Computed values

## TiAuIn (space group F4̄3m, cubic)
RPA@r2SCAN results
E_f: -0.3 eV per atom

## ordered BeCd₀.₅Zn₀.₅TeSe (space group Pmm2, orthorhombic)
DFT-r2SCAN results
E_f: -0.6 eV per atom

## Zr₃AlCN (space group P3̄m1, trigonal)
SCAN+rVV10 results
remark: doubtful: it includes the strain energy of another functional's geometry
E_f: -1.2 eV per atom

## Y₃C (space group Immm, orthorhombic)
DFT-r2SCAN results
E_f: -0.3 eV per atom

## ordered Sr₀.₅Ca₀.₅RuGe (space group P4mm, tetragonal)
LAK results
E_f: -0.5 eV per atom

## Bf-titanium monoboride
DFT-PBEsol results
E_f: -0.9 eV per atom
measured: TiB (Pnma): formation enthalpy -38.3 kcal/mol (298 K, high-temperature equilibrium)

## Al₃GaGeSb₂Te (space group Cm, monoclinic)
DFT-PBEsol results
E_f: -0.1 eV per atom

## LiCd2InTe3Se (space group Cm)
DFT-HSE06 results
E_f: -0.7 eV per atom